crystal, system, functional, remark, result
hydroxylated m-ZrO2(-111) at a bridging OH coverage of 4.5 nm⁻², "C atom (in C7H12HfNO; bonded to H, 2 C and Hf; one of 5 alike) of the adsorbed product of the step O-Hf(C5H5)(NMe2)2* + H2O → O-Hf(C5H5)(NMe2)(OH)* + HNMe2 (earlier: HfCp(NMe2)3 binds at O-H and loses NMe2 as HNMe2), coverage 0.75 per nm²", r2SCAN ΔSCF on r2SCAN+rVV10 geometries, "its lab check passed, but had no case like this; the product may have lower forms", C 1s core-electron binding energy (CEBE) from the adsorbate-free substrate's vacuum level on a scale anchored to one measured line 289.53 eV
clean (100) surface of TiN, "C atom (in C5H9O2; bonded to 3 H and C; one of 3 alike) of reacted tBuCOOH (split into C5H9O2 (on Ti) and H (on Ti)), coverage 0.86 per nm²", PBEsol ΔSCF on r2SCAN+rVV10 geometries, "its lab check passed, but had no case like this; other products may be lower; the hole is probably overscreened in this small cell; a charge-transfer final state, so the main line may lie higher", "C 1s BE (vs. E_F, one-point calibration to experiment) 285.63 eV"
amorphous Al2O3 film on amorphous InGaZnO4, added C atom (bonded to 1 H at 1.09 Å and 3 O at 1.39 to 1.42 Å; 0.6 Å into the amorphous InGaZnO4 from the interface) at C on O's site with added H (charge +4; spin moment 1 μB; 0.4 Å into the amorphous InGaZnO4 from the interface) in a stack, HSE06 ΔSCF, atoms' shifts narrowly missed their lab check; one small model of the interface; the mean of any spin-split line; includes a wider rearrangement of the stack; atoms move off their sites; a lower structure may be missing, E_CL(C 1s) − E_VBM(a-InGaZnO4) on a binding-energy scale calibrated to one measured line 287.18 eV
"bare, unpassivated amorphous InGaZnO4", "C atom (in C2H5; bonded to 2 H and C, and to Ga of the surface) of reacted GaEt3 (split into C4H10Ga (on O) and C2H5 (on Ga)), coverage 0.86 per nm²", PBEsol ΔSCF on r2SCAN+rVV10 geometries, "its lab check passed, but had no case like this; one small patch, and a learned potential made the glass; other products may be lower", C 1s core-electron binding energy (CEBE) from the adsorbate-free substrate's vacuum level on a scale anchored to one measured line 289.47 eV
"H/Si(100)-(2×1) (1 ML, one H per dimer atom)", "C atom (in C6H15O3Si; bonded to 2 H, O and C; one of 3 alike) of the adsorbed product of the step Si-H* + Si(OEt)4 → Si-Si(OEt)3* + EtOH, coverage 0.85 per nm²", PBEsol ΔSCF on r2SCAN+rVV10 geometries, "its lab check passed, but had no case like this; the product may have lower forms", C 1s core-electron binding energy (CEBE) from the adsorbate-free substrate's vacuum level on a scale anchored to one measured line 291.00 eV
gaseous tetrakis(ethylmethylamido)titanium (Ti(NEtMe)4), "C atom (bonded to 3 H and C; one of 4 alike), isolated molecule", PBEsol ΔSCF on r2SCAN+rVV10 geometries, -, C 1s core-electron binding energy (CEBE) relative to vacuum after calibration to a single measured line 290.00 eV; E_B(C 1s) − E_B(C 1s of C bonded to 4 H in gas-phase CH4) -0.84 eV
amorphous Al2O3 bearing 7.2 fluorine atoms per square nanometer, "C atom (in C2H6In; bonded to 3 H and In; one of 2 alike) of reacted InMe3 (split into C2H6In (on F) and CH3 (on Al)), coverage 0.90 per nm²", r2SCAN ΔSCF on r2SCAN+rVV10 geometries, "its lab check passed, but had no case like this; one small patch, and a learned potential made the glass; the surface is metastable, as it has a lower form; other products may be lower", C 1s core-electron binding energy (CEBE) from the adsorbate-free substrate's vacuum level on a scale anchored to one measured line 291.00 eV
H-terminated Si0.5Ge0.5(100)-(2×1) (one H per dimer atom), "C atom (in C5H9N2, which has no bond to the surface; bonded to 3 H and N; one of 2 alike) of reacted 1,3-dimethylimidazol-2-ylidene (turned into C5H9N2 (with H from the slab, with no bond to the surface)), coverage 0.82 per nm²", PBEsol ΔSCF on r2SCAN+rVV10 geometries, one random arrangement of the alloy; other products may be lower, C 1s core-electron binding energy (CEBE) from the adsorbate-free substrate's vacuum level on a scale anchored to one measured line 290.98 eV